Computed values

## BaPbNb2N2O4 in I4mm
RPA@r²SCAN results
remark: doubtful: the cell and its end members may not have kept one structure
energy relative to the composition-weighted average of PbNbNO2 and BaNbNO2 in their I4cm forms: 0.494 meV/atom